DFT results

AlH2(Me-amd) adsorbed on Al/Ir-terminated IrAl(110) (Me-amd: N,N'-dimethylacetamidinate) was studied in rev-vdW-DF2 (remark: a bond is so stretched that an adsorbate may be little more than its pieces), where its shortest bond from adsorbate Al to surface Ir equals 2.48 Å, its shortest bond from adsorbate Al to surface Al equals 2.91 Å, its shortest bond from adsorbate H to surface Ir equals 1.64 Å, its longest Al-N bond length within the adsorbate equals 1.92 Å, its longest C-N bond length within the adsorbate equals 1.45 Å and its Al-C bond length within the adsorbate equals 2.34 Å.